DFT results

Ca-Cd-Ag compound Ca2CdAg (space group P4/mmm, no. 123) by HSE06 -> theoretical band gap 0.00 eV
lithium uranium iron phosphide LiUFe4P4 (space group Cmmm, no. 65) by HSE06 -> theoretical band gap 0.00 eV
Ir-Al compound IrAl3 (space group Cmcm, no. 63), (010) slab, 9.5 Å thin film by HSE12s -> theoretical band gap 0.00 eV
Sc-Ti-Co-Au compound ScTiCo8Au2 (space group P-4m2, no. 115) by PBEsol+DMFT -> theoretical band gap 0.00 eV
LaAlO3 (lanthanum aluminium oxide) (space group C2/c, no. 15) by PBEsol -> theoretical band gap 4.50 eV [measured: LaAlO3 (perovskite, R-3c): band gap = 5.6 eV]
V-W-Mo compound VW5Mo6 (space group Immm, no. 71), (001) slab, 19.9 Å thin film by HSE06 -> theoretical band gap 0.00 eV
FeIrMnGa (space group F-43m) by HSE06 -> theoretical band gap 0.00 eV
Hf2ZrNbN4 (space group R-3m) by r2SCAN -> theoretical band gap 0.00 eV